Simulation summary

Crystal & Symmetry & Case & Theory & Remark & Result \\
\hline
MnFe2 & Fmmm & -0.8% biaxial strain in the (001) plane & PBEsol & - & density of states within about 0.2 eV of the Fermi energy 1.147 states/eV per atom; avg. Fermi velocity v$_F$ 3.181 10⁵ m/s; spin polarization around the Fermi energy 41.84 %; largest atomic spin magnetic moment 2.039 Bohr magnetons; total energy per atom referenced to zero strain 2.126 meV/atom; ⟨σ$_∥$⟩ (tension positive) -4.064 GPa \\
Ag$_3$Zn & Pm$\bar{3}$m & with the lattice vectors of Ag$_3$Hg & PBEsol & - & density of states within about 0.2 eV of the Fermi energy 0.287 states/eV per atom; avg. Fermi velocity v$_F$ 11.52 10⁵ m/s \\
V6WFe & Amm2 & +1% biaxial strain in the (001) plane, other dimensions held & r2SCAN+rVV10 & - & density of states within about 0.2 eV of the Fermi energy 1.062 states/eV per atom; total energy per atom referenced to zero strain 3.770 meV/atom; ⟨σ$_∥$⟩ (tension positive) 4.575 GPa \\
VS$_2$ (vanadium disulfide) & P$\bar{3}$m1 & with the lattice vectors of SeS$_2$ & LDA & - & density of states within about 0.2 eV of the Fermi energy 0.830 states/eV per atom; avg. Fermi velocity v$_F$ 1.342 10⁵ m/s; spin polarization around the Fermi energy 89.83 %; largest atomic spin magnetic moment 1.084 Bohr magnetons \\
BiCdPbSb & I2$_1$2$_1$2$_1$ & - & r²SCAN & - & density of states within about 0.2 eV of the Fermi energy 0.117 states/eV per atom \\
Co2AlGe & Fm-3m & - & rSCAN & - & density of states within about 0.2 eV of the Fermi energy 0.270 states/eV per atom; avg. Fermi velocity v$_F$ 7.136 10⁵ m/s; spin polarization around the Fermi energy 45.42 %; largest atomic spin magnetic moment 0.777 Bohr magnetons \\
GeNScTi & P$\bar{3}$m1 & - & SCAN+rVV10 & - & density of states within about 0.2 eV of the Fermi energy 0.489 states/eV per atom \\
Hf3Fe & Cmcm & - & SCAN+rVV10 & - & density of states within about 0.2 eV of the Fermi energy 1.066 states/eV per atom \\
Au$_4$CaPt$_2$ & I4/mmm & under uniaxial strain of +1.2% in the [110] direction & HSE06 & - & density of states within about 0.2 eV of the Fermi energy 0.304 states/eV per atom; total energy per atom referenced to zero strain 1.293 meV/atom; uniaxial tensile stress (negative in compression) 1.743 GPa \\
Ir$_2$NbRh & Cmcm & - & r²SCAN & - & density of states within about 0.2 eV of the Fermi energy 0.420 states/eV per atom \\
Mo$_3$Pt$_5$ & P4/mmm & - & LDA & - & density of states within about 0.2 eV of the Fermi energy 0.719 states/eV per atom \\
Cd2NF & I41/amd & - & EV93 & - & density of states within about 0.2 eV of the Fermi energy 0.096 states/eV per atom \\
Co$_6$PdPt & P4/mmm & +3.6% [110] uniaxial strain, lateral dimensions fixed & PBEsol & - & density of states within about 0.2 eV of the Fermi energy 1.188 states/eV per atom; spin polarization around the Fermi energy -73.69 %; largest atomic spin magnetic moment 1.804 Bohr magnetons; uniaxial tensile stress (negative in compression) 12.45 GPa \\
InZr$_2$ & Cmcm & - & r²SCAN & - & density of states within about 0.2 eV of the Fermi energy 0.879 states/eV per atom; arithmetic mean of the Voigt and Reuss shear moduli 45.47 GPa; VRH Young's modulus 118.1 GPa; Poisson's ratio ν$_H$ in the Hill approximation 0.299; longitudinal wave velocity of the polycrystalline aggregate 4.658 km/s; S-wave velocity of the polycrystalline material 2.495 km/s \\
C$_3$Si$_2$ & Imma & (010) biaxial strain, ε = +2.4% & MS1 & doubtful: the k-mesh, or the interpolation on it, may be too coarse & density of states within about 0.2 eV of the Fermi energy 0.212 states/eV per atom \\
CdS$_4$Sn$_3$ & Pm$\bar{3}$m & with the lattice vectors of Sn$_3$ZnS$_4$ & LDA+SOC & - & density of states within about 0.2 eV of the Fermi energy 0.169 states/eV per atom \\